Crystal, Space group, Functional, Remark, Energy of mixing from LiGaI4 and LiAlI4 in the P-4m2 structure [meV/atom]
Li2AlGaI8, I-42m, PBE+D3, doubtful: it includes the strain energy of another functional's geometry, -7.116